Simulation summary

Within r2SCAN+rVV10, Cs₃Pd₄Sn₂ (space group Fmm2) (remark: the magnetic order is undecided) is found to have a largest atomic magnetic moment of 0.06 Bohr magnetons, a magnetic polarization J of 0.02 T and an unsigned degree of spin polarisation at EF of 5 %.
Within r²SCAN, LiCu₄O₈ (space group C2/m) is found to have a largest atomic magnetic moment of 0.99 Bohr magnetons, a magnetic polarization J of 0.00 T, an unsigned degree of spin polarisation at EF of 0.00 % and a magnetic energy difference ΔE = E_other − EFM (lowest-energy other order) of -13 meV per magnetic atom.
Within r²SCAN, NdCrB₄ (space group Pbam) (remark: 4f moments left out) is found to have a largest atomic magnetic moment of 1.85 Bohr magnetons, a magnetic polarization J of 0.00 T, an unsigned degree of spin polarisation at EF of 0.00 % and a magnetic energy difference ΔE = E_other − EFM (lowest-energy other order) of -263.4 meV per magnetic atom.
Within r2SCAN+rVV10, HgZn₃₆Mn₂PtTe₄₀ (space group Pm) (remark: the magnetic order is undecided) is found to have a largest atomic magnetic moment of 4.34 Bohr magnetons, a magnetic polarization J of 0.04 T, an unsigned degree of spin polarisation at EF of 51 % and a magnetic energy difference ΔE = E_other − EFM (lowest-energy other order) of -1 meV per magnetic atom.
SrYSc₄Ga₂Si₂S₂ (space group Cmcm) was studied in r²SCAN (remark: the magnetic order is undecided), where its largest atomic magnetic moment equals 0.06 Bohr magnetons, its magnetic polarization J equals 0.01 T and its unsigned degree of spin polarisation at EF equals 1 %.
K₃RhHfSb₃F₂₄ (space group Pmm2) was studied in r²SCAN (remark: the magnetic order is undecided), where its largest atomic magnetic moment equals 2.14 Bohr magnetons and its magnetic polarization J equals 0.07 T.
Mn₁₃Ge₂ (space group P1̄) was studied in r²SCAN, where its largest atomic magnetic moment equals 3.78 Bohr magnetons, its magnetic polarization J equals 0.00 T, its unsigned degree of spin polarisation at EF equals 0.00 % and its magnetic energy difference ΔE = E_other − EFM (lowest-energy other order) equals -148 meV per magnetic atom.
Ba₄CaLaFe₆O₁₆ (space group Pmmm) was studied in r2SCAN+U, where its largest atomic magnetic moment equals 3.72 Bohr magnetons, its magnetic polarization J equals 0.00 T, its unsigned degree of spin polarisation at EF equals 0.00 % and its magnetic energy difference ΔE = E_other − EFM (lowest-energy other order) equals -145 meV per magnetic atom.